Calculated properties

When HfZr2Ni9 (P4/mmm) is calculated with r2SCAN meta-GGA, the Im ε_inter at ħω = 3 eV is 27 and the Im ε_inter at ħω = 5 eV is 7.6.
When SrZn2Al5 (Immm) is calculated with r2SCAN meta-GGA, the Im ε_inter at ħω = 0.5 eV is 56, the Im ε_inter at ħω = 0.75 eV is 65, the Im ε_inter at ħω = 1 eV is 54, the Im ε_inter at ħω = 1.25 eV is 50, the Im ε_inter at ħω = 1.5 eV is 39 and the Im ε_inter at ħω = 2 eV is 40.
When Ca2Ag5Ga2 (P4/mmm) is calculated with r2SCAN meta-GGA, the Im ε_inter at ħω = 0.5 eV is 76, the Im ε_inter at ħω = 0.75 eV is 43, the Im ε_inter at ħω = 1 eV is 30, the Im ε_inter at ħω = 1.25 eV is 19, the Im ε_inter at ħω = 1.5 eV is 20 and the Im ε_inter at ħω = 2 eV is 11.
When YMgGa6 (P4/mmm) is calculated with r2SCAN meta-GGA, the Im ε_inter at ħω = 3 eV is 11 and the Im ε_inter at ħω = 5 eV is 5.0.
We ran r2SCAN meta-GGA on La2Co3Si (R-3m) and found that its Im ε_inter at ħω = 3 eV is 17 and its Im ε_inter at ħω = 5 eV is 9.9.
When Mg5Ag4Zn2 (P-1) is calculated with r2SCAN meta-GGA, the Im ε_inter at ħω = 3 eV is 7.4 and the Im ε_inter at ħω = 5 eV is 1.6.
We ran r2SCAN meta-GGA on YNiGa4 (Cmcm) and found that its Im ε_inter at ħω = 3 eV is 18 and its Im ε_inter at ħω = 5 eV is 7.9.
When Ba2Pd2Bi3 (Cmcm) is calculated with r²SCAN+rVV10, the Im ε_inter at ħω = 3 eV is 11 and the Im ε_inter at ħω = 5 eV is 5.9.
We ran r2SCAN meta-GGA on Zr3MoAl8 (R3m) and found that its Im ε_inter at ħω = 0.5 eV is 80, its Im ε_inter at ħω = 0.75 eV is 42, its Im ε_inter at ħω = 1 eV is 33, its Im ε_inter at ħω = 1.25 eV is 26, its Im ε_inter at ħω = 1.5 eV is 23 and its Im ε_inter at ħω = 2 eV is 25.
We ran r2SCAN meta-GGA on Sc2MoRh5B2 (P4/mbm) and found that its Im ε_inter at ħω = 0.5 eV is 52, its Im ε_inter at ħω = 0.75 eV is 37, its Im ε_inter at ħω = 1 eV is 25, its Im ε_inter at ħω = 1.25 eV is 21, its Im ε_inter at ħω = 1.5 eV is 20 and its Im ε_inter at ħω = 2 eV is 20.
When Hf4ZrRu5 (P4/mmm) is calculated with r2SCAN meta-GGA, the Im ε_inter at ħω = 0.5 eV is 23, the Im ε_inter at ħω = 0.75 eV is 36, the Im ε_inter at ħω = 1 eV is 26, the Im ε_inter at ħω = 1.25 eV is 23, the Im ε_inter at ħω = 1.5 eV is 21 and the Im ε_inter at ħω = 2 eV is 24.
We ran r²SCAN+rVV10 on Y5SbTe5 (C2/m) and found that its Im ε_inter at ħω = 0.5 eV is 4.9, its Im ε_inter at ħω = 0.75 eV is 11, its Im ε_inter at ħω = 1 eV is 3.9, its Im ε_inter at ħω = 1.25 eV is 1.8, its Im ε_inter at ħω = 1.5 eV is 1.1 and its Im ε_inter at ħω = 2 eV is 2.7.